First-principles data

Calculations on the reaction CH3CHCH2* → CH3CHCH* + H* on Mo(110) with harmonic transition-state theory on optB88-vdW//rev-vdW-DF2 (remark: the same calculation in rev-vdW-DF2 missed its lab check on barriers) yield a lg(k$_{fwd}$/s⁻¹) at 200 °C of 9.8, a lg(k$_{fwd}$/s⁻¹) at 300 °C of 10.5, a lg(k$_{fwd}$/s⁻¹) at 400 °C of 10.9, a log10 of the site-normalized backward rate constant in s⁻¹ at unit coverages, 300 °C of 4.9 and a log10 of the reaction probability per gas-surface collision at 300 °C of 0.0.
Calculations on Ir(CO)(a) → Ir(a) + CO(a) on the Si-terminated IrSi(011) slab (bulk axes b < a < c) with harmonic transition-state theory on RPBE//rev-vdW-DF2 yield a lg(k$_{fwd}$/s⁻¹) at 200 °C of -4.8, a lg(k$_{fwd}$/s⁻¹) at 300 °C of -1.8, a lg(k$_{fwd}$/s⁻¹) at 400 °C of 0.3 and a log10 of the site-normalized backward rate constant in s⁻¹ at unit coverages, 300 °C of 8.5.
With harmonic transition-state theory on rev-vdW-DF2, we obtain for Ta(HCl)(NH)Cl$_3$* decomposition to Ta(NH)Cl$_3$* and HCl* over the N-terminated (10$\bar{1}$1) facet of epsilon-TaN (remark: this method missed its lab check on barriers; a reactant or product has no intact minimum) a lg(k$_{fwd}$/s⁻¹) at 200 °C of 12.5, a lg(k$_{fwd}$/s⁻¹) at 300 °C of 12.6 and a lg(k$_{fwd}$/s⁻¹) at 400 °C of 12.6.
With harmonic transition-state theory on RPBE//rev-vdW-DF2, we obtain for the reaction SiH2SiH2* → 2 SiH2* on Co/Si-terminated CoSi(100) precovered with 12.8 Si per nm² (in-plane cell area 1.17 nm²) (remark: the surface itself rearranges) a lg(k$_{fwd}$/s⁻¹) at 200 °C of 0.5, a lg(k$_{fwd}$/s⁻¹) at 300 °C of 2.7 and a lg(k$_{fwd}$/s⁻¹) at 400 °C of 4.3.
With harmonic transition-state theory on r²SCAN+rVV10//rev-vdW-DF2, we obtain for the formation of C* and OH* from CH* and O* on the Rh(211) facet (remark: the same calculation in rev-vdW-DF2 missed its lab check on barriers; the slab's lower magnetic state isn't used) a log10 of the forward rate constant in site⁻¹ s⁻¹ at 200 °C and unit coverages of 2.8, a log10 of the forward rate constant in site⁻¹ s⁻¹ at 300 °C and unit coverages of 4.5, a log10 of the forward rate constant in site⁻¹ s⁻¹ at 400 °C and unit coverages of 5.8 and a log10 of the site-normalized backward rate constant in s⁻¹ at unit coverages, 300 °C of 1.2.
Calculations on the reaction Sc(acac)2* + H* → Sc(acac)* + Hacac* on Sc/Si-terminated ScSi(010) (axes c < a < b) (Hacac: acetylacetone (enol), acac: acetylacetonate) with harmonic transition-state theory on RPBE//rev-vdW-DF2 (remark: the program warned about an electronic state; the saddle is only one stage's, and another may be higher; DFT didn't follow the whole path) yield a log10 of the forward rate constant in site⁻¹ s⁻¹ at 200 °C and unit coverages of -22.8, a log10 of the forward rate constant in site⁻¹ s⁻¹ at 300 °C and unit coverages of -16.5, a log10 of the forward rate constant in site⁻¹ s⁻¹ at 400 °C and unit coverages of -12.0 and a log10 of the site-normalized backward rate constant in s⁻¹ at unit coverages, 300 °C of 6.1.
With harmonic transition-state theory on RPBE//rev-vdW-DF2, we obtain for the reaction acac* + CH3OH* → Hacac* + CH3O* on Ir(111) (Hacac: acetylacetone (enol), acac: acetylacetonate) a log10 of the forward rate constant in site⁻¹ s⁻¹ at 200 °C and unit coverages of 7.2, a log10 of the forward rate constant in site⁻¹ s⁻¹ at 300 °C and unit coverages of 8.2 and a log10 of the forward rate constant in site⁻¹ s⁻¹ at 400 °C and unit coverages of 9.0.
With harmonic transition-state theory on RPBE//rev-vdW-DF2, we obtain for the decomposition of surface-bound OSiO to surface-bound SiO and oxygen adatom on Ru(0001) a lg(k$_{fwd}$/s⁻¹) at 200 °C of 7.3, a lg(k$_{fwd}$/s⁻¹) at 300 °C of 8.4, a lg(k$_{fwd}$/s⁻¹) at 400 °C of 9.1 and a log10 of the site-normalized backward rate constant in s⁻¹ at unit coverages, 300 °C of 7.9.